Crystal, Symmetry, Case, Theory, Remark, Principal ⁹¹Zr hyperfine value (smallest in size) [MHz], Principal ⁹¹Zr hyperfine value (middle in size) [MHz], Principal ⁹¹Zr hyperfine value (largest in size) [MHz]
ordered Hf₀.₅Zr₀.₅O₂, Pc, "vacancy-Al pair (V_{O}–Al_{Zr}), polar orthorhombic phase, Hf and Zr in alternate (001) planes, charge 0, spin 1/2, on the O site with 2 Hf and 2 Zr at a mean 2.19 Å, about C1 symmetry, nucleus: Zr with 6 O at 2.04 to 2.24 Å, with the most spin", HSE, "hardly checked against measurements for such a metal; much of the isotropic part may be the PAW potential's error; the isotropic part is numerically unsure by about 3 MHz; the orbital term is left out, and may be large; the isotropic part lacks core polarization", -65.2, -77.5, -112
monoclinic ZrO₂, -, "Sc-Cl pair (Sc_{Zr}–Cl_{O}), charge -1, spin 1/2, on the O site with 3 Zr at a mean 2.09 Å, about C1 symmetry, nucleus: Zr with 7 O at 2.03 to 2.30 Å, 4.0 Å from the atom with the most spin", HSE, "hardly checked against measurements for such a metal; much of the isotropic part may be the PAW potential's error; the isotropic part is numerically unsure by about 3 MHz; the orbital term is left out, and may be large; the isotropic part lacks core polarization", 4.04, 4.25, 6.49